Relaxed structures from a DFT study of these cases:
- a regular Si-Si bond with added H and Cl near the interface of nitrided SiO2 on Si(001)
- a regular Si-Si bond near the interface of nitrided SiO2 on Si(001)

They can include metastable forms and reference structures, such as a clean host or a free molecule. Learned potentials proposed many of the starting structures, and made any amorphous part.

A periodic cell (ClH6N9O79Si169, charge +1, net moment 1 μB), relaxed in r2SCAN:
264
Lattice="12.1738 0 0 0 12.1738 0 0.1774 0.0424 29.7856" pbc="T T T"
O 0.763 5.768 0.138
O 4.873 9.854 0.18
O 7.228 2.59 0.317
Si 10.708 11.732 0.334
Si 1.624 0.287 0.366
Si 8.775 3.056 0.548
Si 4.05 5.391 0.543
O 1.317 3.408 0.636
Si 10.788 7.887 0.597
Si 6.371 10.375 0.608
Si 5.791 1.915 0.657
Si 8.505 7.001 0.723
Si 3.426 9.282 0.722
Si 0.095 6.345 1.559
Si 9.808 1.272 1.741
Si 1.429 2.216 1.75
Si 10.954 9.885 1.816
Si 4.871 3.676 1.902
Si 8.627 4.971 1.891
Si 3.773 7.292 1.882
Si 7.363 8.65 1.904
Si 6.114 0.044 2.013
Si 2.431 10.942 1.974
Si 11.66 1.853 3.1
Si 10.577 5.447 3.088
Si 1.854 6.766 3.125
Si 8.04 0.628 3.213
Si 3.099 2.982 3.25
Si 6.754 4.331 3.194
Si 5.572 7.93 3.241
Si 9.176 9.296 3.244
Si 0.605 10.316 3.247
Si 4.252 11.65 3.303
Si 9.872 7.335 4.446
Si 0.05 0.042 4.537
Si 7.393 2.487 4.539
Si 11.074 3.66 4.527
Si 2.448 4.897 4.493
Si 6.166 6.115 4.603
Si 1.267 8.517 4.59
Si 4.914 9.768 4.577
Si 3.716 1.263 4.693
Si 8.59 11.041 4.663
Si 9.225 3.092 5.888
Si 0.679 4.29 5.915
Si 4.288 5.504 5.884
Si 8.044 6.733 5.866
Si 11.612 7.934 5.916
Si 3.098 9.148 5.93
Si 6.736 10.399 5.942
Si 1.853 0.639 5.954
Si 5.592 1.875 5.951
Si 10.441 11.627 5.958
Si 6.154 0.042 7.315
Si 9.82 1.283 7.29
Si 1.279 2.483 7.302
Si 4.935 3.706 7.282
Si 8.617 4.918 7.264
Si 0.056 6.116 7.276
Si 3.708 7.317 7.284
Si 7.396 8.549 7.25
Si 11.033 9.769 7.286
Si 2.49 10.978 7.286
Si 8.001 0.647 8.639
Si 3.115 3.084 8.648
Si 6.772 4.332 8.625
Si 10.421 5.529 8.646
Si 1.875 6.722 8.642
Si 5.562 7.937 8.611
Si 9.197 9.169 8.634
Si 0.683 10.367 8.648
Si 4.313 11.601 8.645
Si 11.632 1.887 8.659
Si 0.075 0.034 9.985
Si 3.696 1.247 10.002
Si 7.383 2.484 9.966
Si 11.039 3.719 10.009
Si 2.508 4.913 10.015
Si 6.17 6.149 10.018
Si 9.798 7.351 10.012
Si 1.281 8.546 10.011
Si 4.943 9.761 9.98
Si 8.599 10.99 9.999
Si 5.55 1.865 11.301
Si 9.2 3.121 11.329
Si 3.121 9.141 11.35
Si 6.762 10.382 11.345
Si 10.438 11.594 11.34
Si 1.876 0.63 11.377
Si 0.695 4.288 11.384
Si 4.326 5.572 11.372
Si 7.986 6.757 11.405
Si 11.617 7.966 11.369
Si 9.854 1.287 12.63
Si 4.957 3.701 12.63
Si 6.134 0.045 12.669
Si 8.59 4.903 12.743
Si 0.08 6.138 12.698
Si 11.015 9.793 12.747
Si 2.483 10.944 12.704
Si 1.283 2.447 12.761
Si 3.735 7.387 12.798
Si 7.371 8.598 12.765
Si 8.007 0.731 13.914
Si 3.198 3.058 14.012
Si 4.303 11.57 14.028
Si 11.61 1.804 14.114
Si 6.711 4.301 14.06
Si 10.466 5.485 14.057
Si 1.863 6.741 14.112
Si 9.19 9.242 14.134
Si 0.691 10.303 14.114
Si 5.57 8.016 14.186
Si 2.553 4.859 15.337
Si 3.783 1.228 15.369
Si 7.343 2.448 15.358
Si 9.802 7.312 15.362
Si 8.531 11.2 15.38
Si 11.052 3.669 15.472
Si 6.153 6.095 15.469
Si 0.105 12.111 15.469
Si 1.21 8.5 15.574
Si 4.965 9.905 15.556
H 8.555 5.007 16.348
Si 8.98 3.583 16.59
Si 1.893 0.896 16.714
Si 5.75 1.309 16.656
Si 0.917 3.884 16.675
Si 4.179 5.834 16.728
Si 7.937 6.964 16.712
Si 6.598 11.238 16.742
Si 3.193 8.9 16.808
Si 10.344 11.786 16.785
Si 11.419 8.024 16.882
H 10.889 9.414 16.867
O 3.712 7.367 17.03
O 7.273 8.498 17.011
O 1.474 2.419 17.186
Cl 10.803 1.512 17.677
H 5.544 1.894 18.007
O 0.762 4.869 17.958
O 2.29 12.138 18.006
O 8.768 3.501 18.216
O 4.229 5.165 18.218
N 9.915 11.018 18.286
N 3.008 9.487 18.449
O 0.403 10.406 18.444
N 7.137 10.783 18.393
Si 7.03 9.064 18.526
Si 1.944 10.782 18.835
Si 8.389 6.629 19.01
O 5.55 8.675 19.011
Si 8.464 11.608 19.106
O 8.245 1.071 19.178
Si 11.188 7.398 19.271
Si 11.199 10.446 19.302
O 8.098 8.218 19.433
Si 8.323 2.671 19.533
Si 0.848 5.166 19.544
O 7.153 5.723 19.513
Si 4.06 8.715 19.613
Si 3.802 5.573 19.742
N 9.94 6.148 19.652
O 0.427 6.728 19.747
O 6.846 3.173 20.031
O 3.675 7.175 19.951
O 2.347 4.929 20.088
N 10.979 8.915 20.134
O 11.872 4.27 20.252
O 1.97 11.033 20.428
O 11.297 11.636 20.415
Si 6.533 4.679 20.576
Si 10.358 4.733 20.677
O 4.94 4.918 20.691
O 8.707 11.167 20.651
N 9.386 3.237 20.798
O 4.049 9.606 20.973
Si 10.055 11.628 21.462
Si 2.926 10.567 21.648
O 7.341 5.007 21.948
Si 10.733 8.94 21.863
O 9.833 0.853 22.143
O 10.502 5.299 22.21
Si 9.315 2.362 22.325
O 9.434 8.105 22.325
O 3.488 11.93 22.302
O 10.445 10.435 22.454
O 12.044 8.433 22.666
O 2.169 9.699 22.768
O 7.849 2.224 23.047
O 5.851 0.489 23.102
O 10.385 2.988 23.347
Si 7.028 5.641 23.399
Si 10.994 4.469 23.516
O 5.433 5.495 23.474
Si 4.309 0.31 23.564
O 0.428 4.421 23.599
O 7.379 7.214 23.575
Si 0.973 9.097 23.651
Si 8.705 8.134 23.782
Si 6.99 1.218 24
O 2.889 5.244 24.024
O 3.857 1.767 24.154
O 8.381 9.636 24.326
O 7.783 4.78 24.549
O 7.928 0.068 24.592
O 1.482 7.919 24.633
O 0.393 10.274 24.585
Si 1.562 4.632 24.717
Si 4.366 5.421 24.652
H 9.579 7.49 24.756
O 4.14 11.393 24.752
O 10.374 5.043 24.892
O 10.297 11.431 25.094
O 6.188 1.95 25.248
Si 8.739 10.984 25.165
Si 4.629 2.451 25.437
O 4.652 4.073 25.507
O 4.531 6.777 25.518
O 1.873 3.285 25.552
Si 8.984 4.646 25.632
Si 11.677 10.92 25.75
O 1.066 5.639 25.859
O 5.361 9.384 25.893
Si 0.91 7.216 25.973
Si 4.352 10.641 26.148
O 9.066 3.147 26.245
O 11.514 7.466 26.224
Si 5.276 7.859 26.469
O 0.364 12.069 26.49
O 2.975 9.984 26.722
O 8.373 10.755 26.723
O 6.759 7.368 26.804
N 3.772 2.034 26.898
O 8.74 5.657 26.851
O 11.279 9.9 26.936
Si 2.296 2.932 27.074
O 1.714 7.736 27.264
O 9.234 8.204 27.288
Si 10.831 8.416 27.331
O 4.853 11.732 27.258
O 10.806 1.498 27.492
Si 8.166 7.01 27.488
Si 9.402 2.275 27.573
H 7.275 1.343 27.697
Si 2.875 8.719 27.741
Si 12.253 0.855 27.763
N 8.237 1.058 27.837
O 1.164 2.03 27.759
O 4.314 7.955 27.777
Si 4.213 0.838 28.043
O 2.354 4.252 28.044
Si 8.446 11.561 28.121
O 9.539 3.322 28.828
O 11.377 8.094 28.808
O 9.861 11.348 28.91
O 2.955 0.404 28.976
O 5.348 1.477 29.01
O 7.298 10.873 29.033
O 7.946 6.781 29.063
H 5.146 5.636 29.178
O 2.567 9.182 29.248
N 0.221 0.111 29.351
Si 2.108 4.703 29.596

A periodic cell (ClH6N9O79Si169, charge +2), relaxed in r2SCAN:
264
Lattice="12.1738 0 0 0 12.1738 0 0.1774 0.0424 29.7856" pbc="T T T"
O 0.764 5.762 0.142
O 4.875 9.852 0.187
O 7.23 2.581 0.33
Si 10.71 11.735 0.327
Si 1.626 0.28 0.357
Si 8.775 3.055 0.543
Si 4.051 5.389 0.536
O 1.322 3.4 0.633
Si 10.791 7.888 0.592
Si 6.372 10.376 0.602
Si 5.79 1.911 0.651
Si 8.506 7.001 0.716
Si 3.425 9.28 0.715
Si 0.098 6.345 1.558
Si 9.812 1.273 1.746
Si 1.432 2.214 1.75
Si 10.952 9.885 1.818
Si 4.873 3.678 1.904
Si 8.627 4.971 1.894
Si 3.774 7.288 1.884
Si 7.365 8.649 1.906
Si 6.113 0.042 2.019
Si 2.431 10.941 1.976
Si 11.663 1.852 3.101
Si 10.577 5.448 3.086
Si 1.854 6.767 3.125
Si 8.041 0.628 3.211
Si 3.103 2.982 3.249
Si 6.755 4.329 3.193
Si 5.572 7.93 3.239
Si 9.175 9.297 3.244
Si 0.603 10.319 3.245
Si 4.251 11.647 3.304
Si 9.873 7.332 4.45
Si 0.05 0.043 4.544
Si 7.392 2.487 4.544
Si 11.076 3.661 4.529
Si 2.449 4.897 4.496
Si 6.167 6.114 4.605
Si 1.268 8.517 4.592
Si 4.916 9.765 4.583
Si 3.715 1.263 4.696
Si 8.59 11.041 4.667
Si 9.228 3.091 5.887
Si 0.68 4.29 5.916
Si 4.29 5.504 5.883
Si 8.044 6.732 5.867
Si 11.613 7.936 5.917
Si 3.097 9.149 5.931
Si 6.737 10.4 5.945
Si 1.853 0.639 5.957
Si 5.592 1.872 5.952
Si 10.441 11.627 5.961
Si 6.154 0.042 7.321
Si 9.819 1.283 7.294
Si 1.279 2.484 7.306
Si 4.935 3.705 7.284
Si 8.617 4.916 7.266
Si 0.058 6.117 7.279
Si 3.709 7.317 7.286
Si 7.398 8.548 7.254
Si 11.033 9.769 7.292
Si 2.491 10.978 7.291
Si 8.001 0.649 8.642
Si 3.116 3.084 8.65
Si 6.773 4.331 8.625
Si 10.42 5.53 8.647
Si 1.876 6.722 8.643
Si 5.561 7.938 8.611
Si 9.197 9.169 8.637
Si 4.313 11.601 8.648
Si 11.632 1.887 8.662
Si 0.682 10.368 8.651
Si 0.075 0.035 9.989
Si 3.696 1.247 10.005
Si 7.383 2.483 9.97
Si 11.038 3.72 10.011
Si 2.509 4.913 10.017
Si 6.171 6.149 10.016
Si 9.798 7.351 10.014
Si 1.282 8.546 10.012
Si 4.943 9.761 9.983
Si 8.598 10.991 10.003
Si 5.55 1.865 11.302
Si 9.201 3.123 11.331
Si 6.759 10.383 11.346
Si 10.437 11.596 11.342
Si 1.877 0.63 11.379
Si 0.697 4.288 11.386
Si 4.328 5.572 11.373
Si 7.984 6.758 11.406
Si 11.617 7.967 11.371
Si 3.119 9.142 11.351
Si 9.853 1.287 12.633
Si 4.958 3.7 12.629
Si 6.132 0.045 12.671
Si 8.588 4.905 12.741
Si 0.08 6.138 12.696
Si 11.015 9.793 12.749
Si 2.483 10.945 12.705
Si 1.281 2.446 12.76
Si 3.737 7.388 12.795
Si 7.371 8.6 12.764
Si 8.005 0.733 13.915
Si 3.201 3.055 14.012
Si 4.302 11.57 14.029
Si 11.613 1.802 14.117
Si 6.712 4.301 14.062
Si 10.465 5.487 14.059
Si 1.863 6.741 14.114
Si 9.184 9.245 14.136
Si 0.69 10.303 14.115
Si 5.566 8.019 14.189
Si 2.554 4.858 15.329
Si 3.784 1.227 15.371
Si 7.344 2.448 15.36
Si 9.802 7.316 15.36
Si 8.529 11.201 15.382
Si 11.052 3.668 15.469
Si 6.156 6.099 15.462
Si 0.104 12.11 15.472
Si 1.206 8.499 15.572
Si 4.966 9.908 15.557
H 8.557 5.007 16.345
Si 8.982 3.585 16.594
Si 1.893 0.892 16.716
Si 5.75 1.313 16.661
Si 0.922 3.883 16.68
Si 4.179 5.834 16.732
Si 7.936 6.971 16.718
Si 6.595 11.241 16.749
Si 3.19 8.902 16.812
Si 10.343 11.785 16.789
Si 11.416 8.025 16.887
H 10.889 9.416 16.86
O 3.711 7.368 17.016
O 7.271 8.502 17.01
O 1.476 2.418 17.183
Cl 10.801 1.513 17.672
H 5.541 1.902 18.009
O 0.766 4.872 17.954
O 2.29 12.134 18.005
O 8.769 3.501 18.216
O 4.224 5.165 18.217
N 9.913 11.016 18.286
N 3.005 9.485 18.448
O 0.4 10.406 18.442
N 7.136 10.785 18.393
Si 7.027 9.066 18.529
Si 1.94 10.78 18.838
Si 8.387 6.631 19.018
O 5.545 8.676 19.004
Si 8.463 11.61 19.109
O 8.246 1.073 19.172
Si 11.185 7.398 19.278
Si 11.198 10.446 19.305
O 8.095 8.22 19.435
Si 8.323 2.671 19.535
Si 0.847 5.166 19.544
O 7.149 5.724 19.509
Si 4.059 8.715 19.616
Si 3.8 5.572 19.745
N 9.937 6.149 19.653
O 0.426 6.728 19.744
O 3.672 7.175 19.946
O 6.845 3.175 20.027
O 2.345 4.927 20.087
N 10.977 8.916 20.135
O 11.868 4.268 20.242
O 1.968 11.03 20.429
O 11.294 11.637 20.415
Si 6.533 4.679 20.576
Si 10.356 4.73 20.677
O 4.939 4.918 20.69
O 8.706 11.169 20.652
N 9.385 3.237 20.798
O 4.047 9.607 20.972
Si 10.055 11.629 21.465
Si 2.925 10.568 21.65
O 7.342 5.01 21.944
Si 10.733 8.939 21.867
O 9.833 0.854 22.145
O 10.506 5.3 22.207
Si 9.313 2.363 22.328
O 9.433 8.104 22.325
O 3.487 11.932 22.3
O 10.446 10.435 22.455
O 12.045 8.432 22.666
O 2.169 9.699 22.769
O 7.846 2.226 23.045
O 5.851 0.489 23.102
O 10.382 2.991 23.349
Si 7.027 5.642 23.397
Si 10.996 4.471 23.515
O 5.433 5.489 23.473
Si 4.308 0.312 23.562
O 0.429 4.419 23.596
O 7.374 7.215 23.573
Si 0.974 9.094 23.651
Si 8.701 8.134 23.781
Si 6.99 1.218 23.998
O 2.889 5.242 24.026
O 3.859 1.769 24.153
O 8.378 9.638 24.323
O 7.785 4.783 24.546
O 7.93 0.071 24.593
O 1.484 7.916 24.632
O 0.391 10.267 24.588
Si 1.562 4.63 24.716
Si 4.366 5.419 24.652
H 9.571 7.492 24.759
O 4.137 11.396 24.751
O 10.377 5.048 24.889
O 10.296 11.43 25.096
Si 8.738 10.984 25.161
O 6.189 1.949 25.251
Si 4.631 2.452 25.434
O 4.651 4.072 25.51
O 4.534 6.775 25.519
O 1.869 3.281 25.551
Si 8.987 4.651 25.627
Si 11.676 10.918 25.75
O 1.064 5.635 25.859
O 5.359 9.383 25.889
Si 0.911 7.212 25.97
Si 4.352 10.64 26.142
O 9.071 3.151 26.241
O 11.516 7.469 26.224
Si 5.277 7.858 26.466
O 0.364 12.069 26.488
O 2.974 9.985 26.721
O 8.368 10.752 26.721
O 6.761 7.372 26.807
N 3.773 2.032 26.897
O 8.742 5.658 26.851
O 11.279 9.904 26.943
Si 2.298 2.929 27.07
O 1.715 7.732 27.263
O 9.237 8.205 27.299
Si 10.834 8.417 27.33
O 4.856 11.728 27.258
O 10.811 1.504 27.502
Si 8.168 7.01 27.485
H 7.282 1.336 27.623
Si 9.403 2.277 27.565
Si 2.875 8.717 27.734
Si 12.256 0.856 27.757
N 8.237 1.061 27.825
O 1.172 2.026 27.765
O 4.316 7.956 27.778
Si 4.213 0.834 28.036
O 2.355 4.25 28.041
Si 8.444 11.565 28.112
O 9.536 3.322 28.826
O 11.384 8.096 28.808
O 9.856 11.359 28.912
O 2.96 0.395 28.977
O 5.344 1.473 29.012
O 7.299 10.878 29.033
O 7.945 6.775 29.063
H 5.153 5.637 29.178
O 2.567 9.179 29.246
N 0.223 0.109 29.351
Si 2.108 4.698 29.59

A periodic cell (ClH6N9O79Si169), relaxed in r2SCAN:
264
Lattice="12.1738 0 0 0 12.1738 0 0.1774 0.0424 29.7856" pbc="T T T"
O 0.761 5.774 0.135
O 4.872 9.856 0.172
O 7.225 2.598 0.304
Si 10.707 11.73 0.342
Si 1.621 0.294 0.374
Si 8.774 3.057 0.554
O 1.311 3.416 0.638
Si 4.05 5.393 0.551
Si 10.785 7.886 0.603
Si 6.369 10.374 0.614
Si 5.792 1.919 0.664
Si 8.504 7.001 0.73
Si 3.428 9.284 0.73
Si 0.092 6.345 1.562
Si 9.804 1.271 1.735
Si 1.427 2.219 1.749
Si 10.956 9.884 1.813
Si 4.868 3.673 1.899
Si 8.626 4.971 1.887
Si 3.773 7.297 1.88
Si 7.362 8.652 1.901
Si 6.115 0.046 2.005
Si 2.43 10.944 1.97
Si 11.656 1.855 3.099
Si 10.576 5.448 3.09
Si 1.855 6.765 3.126
Si 8.039 0.629 3.216
Si 6.751 4.334 3.196
Si 5.573 7.929 3.244
Si 9.176 9.296 3.244
Si 0.607 10.313 3.249
Si 3.094 2.984 3.251
Si 4.252 11.654 3.302
Si 9.871 7.338 4.441
Si 0.05 0.04 4.529
Si 7.394 2.488 4.532
Si 11.072 3.659 4.524
Si 2.446 4.896 4.489
Si 6.164 6.117 4.6
Si 1.266 8.517 4.587
Si 4.911 9.773 4.569
Si 3.717 1.263 4.688
Si 8.59 11.041 4.657
Si 1.852 0.639 5.95
Si 5.591 1.878 5.949
Si 9.222 3.093 5.888
Si 0.677 4.29 5.914
Si 4.286 5.504 5.884
Si 8.044 6.734 5.865
Si 11.612 7.932 5.915
Si 3.1 9.148 5.928
Si 6.735 10.398 5.938
Si 10.441 11.629 5.955
Si 7.394 8.551 7.245
Si 6.155 0.043 7.307
Si 9.819 1.283 7.283
Si 1.278 2.483 7.295
Si 4.936 3.708 7.279
Si 8.617 4.921 7.26
Si 0.054 6.116 7.271
Si 3.707 7.318 7.279
Si 11.033 9.771 7.279
Si 2.49 10.978 7.28
Si 8 0.647 8.635
Si 3.114 3.083 8.645
Si 6.771 4.334 8.624
Si 10.42 5.528 8.645
Si 1.875 6.722 8.639
Si 5.563 7.936 8.609
Si 9.197 9.17 8.63
Si 0.683 10.367 8.644
Si 4.313 11.601 8.64
Si 11.631 1.887 8.656
Si 0.075 0.035 9.98
Si 3.696 1.248 9.999
Si 7.384 2.485 9.961
Si 11.04 3.719 10.007
Si 2.507 4.913 10.011
Si 6.17 6.151 10.017
Si 9.797 7.352 10.007
Si 1.28 8.546 10.008
Si 4.943 9.761 9.976
Si 8.599 10.991 9.995
Si 5.55 1.865 11.298
Si 9.2 3.12 11.327
Si 3.122 9.141 11.347
Si 6.763 10.382 11.343
Si 10.439 11.594 11.337
Si 1.875 0.63 11.375
Si 0.694 4.288 11.382
Si 4.325 5.571 11.37
Si 7.987 6.756 11.403
Si 11.618 7.966 11.366
Si 9.855 1.287 12.628
Si 4.957 3.701 12.629
Si 6.135 0.046 12.666
Si 8.591 4.902 12.743
Si 0.08 6.138 12.697
Si 11.015 9.793 12.745
Si 2.484 10.944 12.702
Si 1.284 2.447 12.76
Si 3.734 7.387 12.797
Si 7.371 8.597 12.764
Si 8.009 0.73 13.912
Si 3.198 3.059 14.011
Si 4.304 11.57 14.027
Si 11.608 1.806 14.113
Si 6.711 4.3 14.057
Si 10.466 5.484 14.054
Si 1.862 6.74 14.11
Si 9.192 9.24 14.131
Si 0.691 10.303 14.113
Si 5.572 8.015 14.184
Si 2.552 4.86 15.341
Si 3.782 1.228 15.368
Si 7.343 2.448 15.357
Si 9.802 7.31 15.363
Si 8.532 11.2 15.378
Si 11.052 3.67 15.473
Si 6.151 6.092 15.471
Si 0.106 12.112 15.467
Si 1.212 8.5 15.575
Si 4.964 9.902 15.554
H 8.553 5.005 16.352
Si 8.98 3.58 16.588
Si 1.893 0.898 16.712
Si 5.75 1.307 16.653
Si 0.915 3.885 16.673
Si 4.179 5.834 16.725
Si 7.938 6.959 16.708
Si 6.599 11.236 16.738
Si 3.195 8.899 16.806
Si 10.345 11.787 16.782
Si 11.421 8.021 16.88
H 10.889 9.41 16.878
O 3.712 7.367 17.042
O 7.273 8.495 17.013
O 1.473 2.42 17.19
Cl 10.804 1.511 17.685
H 5.547 1.885 18.008
O 0.76 4.867 17.961
O 2.29 12.141 18.009
O 8.768 3.501 18.218
O 4.232 5.166 18.22
N 9.917 11.018 18.287
N 3.011 9.489 18.45
O 0.406 10.405 18.447
N 7.137 10.781 18.394
Si 7.032 9.062 18.525
Si 1.946 10.784 18.834
Si 8.391 6.627 19.005
O 5.554 8.674 19.019
Si 8.465 11.606 19.103
O 8.245 1.07 19.183
Si 11.19 7.397 19.267
Si 11.2 10.446 19.3
O 8.101 8.216 19.433
Si 8.325 2.67 19.532
Si 0.849 5.165 19.544
O 7.156 5.724 19.518
Si 4.062 8.716 19.611
Si 3.804 5.574 19.74
N 9.941 6.146 19.654
O 0.427 6.727 19.751
O 6.848 3.173 20.034
O 3.676 7.176 19.955
O 2.349 4.93 20.09
N 10.98 8.914 20.134
O 11.875 4.271 20.26
O 1.973 11.036 20.428
O 11.298 11.633 20.417
Si 6.535 4.679 20.576
Si 10.359 4.733 20.678
O 4.941 4.919 20.692
O 8.707 11.165 20.65
N 9.387 3.237 20.8
O 4.05 9.605 20.974
Si 10.055 11.626 21.46
Si 2.927 10.567 21.647
Si 10.734 8.939 21.861
O 7.341 5.005 21.951
O 9.834 0.851 22.142
O 10.5 5.297 22.214
Si 9.316 2.361 22.325
O 9.435 8.105 22.325
O 3.489 11.93 22.304
O 10.445 10.434 22.453
O 12.044 8.434 22.668
O 2.167 9.698 22.766
O 7.85 2.221 23.047
O 5.851 0.488 23.103
O 10.387 2.984 23.347
Si 7.03 5.64 23.402
Si 10.993 4.466 23.519
O 5.435 5.498 23.474
Si 4.309 0.307 23.568
O 0.428 4.419 23.601
O 7.383 7.213 23.576
Si 0.972 9.1 23.652
Si 8.709 8.133 23.784
Si 6.991 1.216 24.002
O 2.889 5.246 24.023
O 3.857 1.764 24.157
O 8.384 9.635 24.328
O 7.929 0.065 24.59
O 7.784 4.778 24.55
O 1.481 7.922 24.633
O 0.394 10.279 24.583
Si 1.564 4.633 24.719
Si 4.366 5.422 24.652
H 9.585 7.488 24.754
O 4.14 11.388 24.752
O 10.373 5.036 24.895
O 10.299 11.431 25.091
O 6.186 1.95 25.247
Si 8.742 10.984 25.169
Si 4.627 2.45 25.441
O 4.654 4.072 25.503
O 4.531 6.779 25.517
O 1.877 3.288 25.553
Si 8.982 4.642 25.638
Si 11.678 10.922 25.753
O 1.067 5.642 25.857
O 5.362 9.385 25.895
Si 0.91 7.219 25.975
O 9.062 3.144 26.249
O 11.514 7.467 26.223
Si 4.352 10.641 26.152
Si 5.276 7.859 26.471
O 0.364 12.07 26.491
O 2.975 9.981 26.723
O 8.376 10.757 26.725
O 6.76 7.365 26.799
N 3.771 2.036 26.901
O 8.739 5.658 26.851
O 11.281 9.896 26.931
Si 2.294 2.934 27.08
O 1.716 7.737 27.263
O 9.232 8.204 27.276
Si 10.83 8.415 27.334
O 4.849 11.737 27.256
O 10.802 1.494 27.482
Si 8.166 7.012 27.491
Si 9.399 2.272 27.582
Si 2.876 8.72 27.747
Si 12.249 0.854 27.769
N 8.237 1.054 27.847
H 7.271 1.349 27.771
O 1.157 2.034 27.752
O 4.314 7.952 27.777
O 2.353 4.254 28.046
Si 4.212 0.841 28.051
Si 8.448 11.557 28.13
O 9.541 3.322 28.829
O 11.371 8.09 28.807
O 9.866 11.338 28.909
O 2.95 0.411 28.975
O 5.351 1.479 29.009
O 7.297 10.868 29.032
O 7.947 6.787 29.062
H 5.138 5.635 29.178
O 2.568 9.182 29.251
N 0.218 0.113 29.35
Si 2.108 4.709 29.602
